Ca2TiSnO6 (I4/m); GGA-PBE (remark: doubtful: the cell and its end members may not have kept one structure); energy of mixing from CaTiO3 and CaSnO3 in the I4/mcm structure: 6.153 meV/atom